## WCrB8 (C2/m, monoclinic)
PET-OMat-S (machine-learned potential) results
remark: without LO-TO splitting
top zone-centre optical mode: 856 cm^-1